Calculated properties

[r²SCAN] Mg3Sc4Rh [#123], (110)-oriented surface, 4.6 Å thick film: work function = 3.3 eV